At the r2SCAN on HSE06 geometries level, the F(i)–Au(Si) center in diamond cubic elemental silicon (space group Fd-3m) (charge -1, spin 1/2, about Cs symmetry, nucleus: Au with 3 Si at 2.34 to 2.43 Å and 1 F at 2.47 Å, part of the defect, 2.43 Å from the atom with the most spin) (remark: sensitive to the k-mesh) shows a net unpaired spin inside the atomic Voronoi polyhedron of 0.153 electrons.